{"compound": "MgCd4Se5", "system": "(010) thin film, ~9 Å thick ({110} of the parent cubic lattice), outermost Se replaced by Te", "method": "DFT-PBEsol", "mean nearest-neighbour distance [angstrom]": 2.617, "vertical distance between the top and bottom atoms [angstrom]": 7.441, "shortest interatomic distance between a substituted site and the remainder of the film [angstrom]": 2.704}
{"compound": "cubic Ni3CuAl4", "space_group": "Im-3m", "system": "neutral O interstitial (O_i), 32-atom supercell", "method": "DFT (r2SCAN)", "density of electronic states g(E) within roughly 0.4 eV on either side of the Fermi level [states/eV per atom]": 0.309}
{"compound": "rock salt ScS", "space_group": "Fm-3m", "system": "Sc-site vanadium, sublattice concentration 1/16", "method": "r2SCAN+D3(BJ)-ATM", "density of electronic states g(E) within roughly 0.4 eV on either side of the Fermi level [states/eV per atom]": 0.504, "spin polarization near the Fermi level [%]": 0.52, "total spin magnetic moment of the cell [Bohr magnetons]": 2.553, "maximum local spin moment [Bohr magnetons]": 2.442}
{"compound": "orthorhombic Ti6WAl5", "space_group": "Cmmm", "system": "(010) surface, film thickness 6.2 Å", "method": "DFT-PBEsol", "surface energy [J m-2]": 1.9}
{"compound": "tetragonal HfZrMoZn", "space_group": "P4mm", "system": "(110) surface, film thickness 9.5 Å", "method": "DFT-PBEsol", "surface energy [J m-2]": 2.0}
{"compound": "kotulskite (PdTe)", "space_group": "P63/mmc", "system": "Te-site Ge (Ge_Te), sublattice concentration 1/16", "method": "DFT-PBEsol", "density of electronic states g(E) within roughly 0.4 eV on either side of the Fermi level [states/eV per atom]": 0.512}
{"compound": "Ti2MoRu", "space_group": "P4/mmm", "system": "neutral Ti vacancy, 32-atom cell, from the pure elements", "method": "PET-OMat-S (machine-learned potential)", "formation enthalpy [eV]": 3.7}
{"compound": "cubic Ba2YPdO6", "space_group": "Fm-3m", "system": "neutral Ba interstitial (Ba_i), 40-site supercell, all Δμ = 0 relative to the elemental phases", "method": "DFT-PBEsol", "formation enthalpy [eV]": 2.5}
{"compound": "Mn2Fe2Co", "space_group": "R-3m", "method": "MACE-MPA-0 (machine-learned potential)", "remark": "without LO-TO splitting", "highest phonon wavenumber at q = 0 (without LO–TO splitting) [cm-1]": 242}
{"compound": "monoclinic Ti2Pd5", "space_group": "C2/c", "system": "(001) surface, film thickness 7.1 Å", "method": "DFT-PBEsol", "surface energy [J m-2]": 2.0}
{"compound": "LaScGa2", "space_group": "P4/mmm", "system": "Hf substituting for La, 1 in 8", "method": "MS-B86bl", "remark": "doubtful: it includes the strain energy of another functional's geometry", "substitution energy E_sub [eV]": 1.4}
{"compound": "Ba5Zn4Ga", "space_group": "P4/mmm", "system": "(101) surface, 11.7 Å film", "method": "HISS", "remark": "doubtful: it includes the strain energy of another functional's geometry", "surface energy [J m-2]": 0.6}
{"compound": "VPt3", "space_group": "Pm-3m", "method": "PBEsol+DMFT", "long-time d-shell moment in the paramagnet (maximum over sites) [Bohr magnetons]": 1.349, "largest instantaneous d-shell magnetic moment [Bohr magnetons]": 2.217}
{"compound": "trigonal TlCoBiCl6", "space_group": "P312", "method": "DFT-PBEsol", "Hill shear modulus [GPa]": 7.04, "Young's modulus (Voigt–Reuss–Hill average) [GPa]": 18.90, "stiffness matrix element C11 [GPa]": 38.68, "stiffness matrix element C12 [GPa]": 23.34, "stiffness matrix element C13 [GPa]": 14.74, "stiffness matrix element C33 [GPa]": 17.97}
{"compound": "D019 MoCo3", "space_group": "P63/mmc", "method": "AM05", "density of electronic states g(E) within roughly 0.4 eV on either side of the Fermi level [states/eV per atom]": 0.929, "spin polarization near the Fermi level [%]": -2.57, "maximum local spin moment [Bohr magnetons]": 0.278}
{"compound": "monoclinic RuCu5", "space_group": "C2/m", "system": "(100) surface, film thickness 3.8 Å", "method": "hybrid DFT (HSE06)", "remark": "doubtful: it includes the strain energy of another functional's geometry", "surface energy [J m-2]": 1.5}
{"compound": "rhombohedral GaAl6PAs6", "space_group": "R3m", "system": "neutral Al interstitial (Al_i), 42-site supercell, all Δμ = 0 relative to the elemental phases", "method": "MS1", "remark": "doubtful: it includes the strain energy of another functional's geometry", "formation enthalpy [eV]": 3.2}
{"compound": "trigonal Sc2Ir3Ga", "space_group": "P-3m1", "method": "DFT-PBEsol", "lowest q = 0 optical phonon frequency ν_opt (minus sign if imaginary) [cm-1]": 65.37}
{"compound": "orthorhombic Se", "space_group": "Cmcm", "method": "DFT-PBEsol", "density of electronic states g(E) within roughly 0.2 eV on either side of the Fermi level [states/eV per atom]": 0.292}
{"compound": "orthorhombic In3B2PAs4", "space_group": "Imm2", "method": "MS1", "remark": "doubtful: it includes the strain energy of another functional's geometry", "enthalpy of formation [eV atom⁻¹]": 0.1}
{"compound": "tetragonal TaRu3Al2", "space_group": "P4/mmm", "method": "DFT (r2SCAN)", "mean atomic volume [Å³ per atom]": 14}
{"compound": "RuFeAl2", "space_group": "Fm-3m", "method": "MS-B86bl", "density of electronic states g(E) within roughly 0.4 eV on either side of the Fermi level [states/eV per atom]": 0.947, "spin polarization near the Fermi level [%]": -69.33, "maximum local spin moment [Bohr magnetons]": 1.183}
{"compound": "monoclinic Li5AuO4", "space_group": "C2/m", "system": "O-site P (P_O), sublattice concentration 1/16", "method": "optB88-vdW", "remark": "doubtful: it includes the strain energy of another functional's geometry", "substitution energy E_sub [eV]": 5.5}
{"compound": "trigonal InGeTe3", "space_group": "P-31m", "system": "2D form, 1-layer", "method": "r2SCAN+D3(BJ)", "E_vac − E_CBM [eV]": 4.2}
{"compound": "FeSb2O6", "space_group": "P42/mnm", "system": "(100) surface, 7.0 Å film", "method": "DFT-PBEsol", "remark": "doubtful", "spin polarization near the Fermi level [%]": -51.62}
{"compound": "VSb2Se4", "space_group": "C2/m", "system": "neutral Sb vacancy (site 1 of 2), 28-atom cell, from the pure elements", "method": "hybrid DFT (HSE06)", "remark": "doubtful: it includes the strain energy of another functional's geometry", "formation enthalpy [eV]": 1.4}
{"compound": "YAgIn5", "space_group": "P4/mmm", "method": "r2SCAN-L", "density of electronic states g(E) within roughly 0.4 eV on either side of the Fermi level [states/eV per atom]": 0.420}
{"compound": "triclinic BiNbO4", "space_group": "P-1", "system": "Bi-site Pt (Pt_Bi) (7-fold site), dopant: Pt, 25%", "method": "SCAN", "total spin magnetic moment of the cell [Bohr magnetons]": 1, "maximum local spin moment [Bohr magnetons]": 0.558}
{"compound": "trigonal Hf5Se7Te3", "space_group": "P3m1", "method": "DFT (LDA)", "density of electronic states g(E) within roughly 0.4 eV on either side of the Fermi level [states/eV per atom]": 0.233}
{"compound": "ScCu2Si", "space_group": "Cmcm", "system": "As substituting for Si, 1 in 8", "method": "DFT-PBEsol", "substitution energy E_sub [eV]": -0.3}
{"compound": "InPd4Sb3", "space_group": "Imm2", "method": "vdW-DF-cx", "density of electronic states g(E) within roughly 0.4 eV on either side of the Fermi level [states/eV per atom]": 0.450}
{"compound": "monoclinic MoAl4", "space_group": "Cm", "system": "Al-site Pt (Pt_Al) (site 4 of 7), sublattice concentration 1/24", "method": "DFT-PBEsol", "substitution energy E_sub [eV]": -0.9}